Computed values

formula & symmetry & case & functional & remark & result \\
\hline
ZB gallium arsenide & - & Hf_{Ga} defect, charge +1, atom: As with 4 Ga at 2.45 to 2.46 Å, 4.7 Å from the defect & PBEsol ΔSCF on r2SCAN geometries & such values missed their lab check; one k-point can split like atoms by about 0.3 eV & As 3d BE shift vs. pristine crystal 0.20 eV \\
Al2O3 on the As-terminated In0.5Ga0.5As(001) surface & - & As atom (bonded to 1 H at 1.51 Å, 1 Al at 2.44 Å, 1 Ga at 2.53 Å and 1 In at 2.65 Å; bonded to the added H; 1.4 Å into the In0.5Ga0.5As from the interface) at a regular As-As bond with added H (charge +1; 1.4 Å into the In0.5Ga0.5As from the interface) in a stack & r2SCAN ΔSCF on HSE06 geometries & atoms' shifts narrowly missed their lab check; one small model of the interface; the alloy is an ordered stand-in & As 3d chemical shift relative to the same atom in the absence of the defect 0.53 eV \\
CuAu-I ordered InGaAs2 & P-4m2 & vacancy of Ga next to interstitial H, In and Ga in alternate (001) planes (the real alloy is mostly random), charge -2, atom: As with 1 H at 1.51 Å, 1 Ga at 2.46 Å and 2 In at 2.62 Å, 1.5 Å from the defect & PBEsol ΔSCF on r2SCAN geometries & such values missed their lab check; one k-point can split like atoms by about 0.3 eV; less sure, as charge may have moved towards the hole & As 3d BE shift vs. pristine crystal -0.08 eV \\
c-silicon & - & nearest-neighbor Cl_{i}–As_{Si} pair, charge 0, atom: As with 6 Si at 2.37 to 2.94 Å and 1 Cl at 2.70 Å, part of the defect & HSE06 ΔSCF on r2SCAN geometries & such values missed their lab check; one k-point can split like atoms by about 0.3 eV & As 3d core-level binding energy shift relative to substitutional As on the Si site in charge state +1 -1.48 eV \\
α-quartz silica & P3_221, #154 & nearest-neighbor Ge_{Si}–As_{Si} pair, charge +1, atom: As with 4 O at 1.68 Å, part of the defect & r2SCAN ΔSCF & such values missed their lab check & As 3d core-level binding energy shift relative to substitutional As on the Si site in charge state +1 -0.14 eV; initial-state As 3d binding-energy shift with respect to the As_Si defect with charge +1 -0.11 eV; final-state contribution to the As 3d core-level shift relative to As on the Si site in charge state +1 -0.03 eV \\
wurtzite gallium nitride & - & nearest-neighbor H_{i}–As_{N} pair, charge +1, atom: As with 4 Ga at 2.27 to 2.28 Å, part of the defect & r2SCAN ΔSCF & such values missed their lab check & As 3d core-level binding energy shift relative to substitutional As on the Ga site in charge state +2 -4.34 eV; initial-state As 3d binding-energy shift with respect to the As_Ga defect with charge +2 -4.38 eV; final-state contribution to the As 3d core-level shift relative to As on the Ga site in charge state +2 0.04 eV \\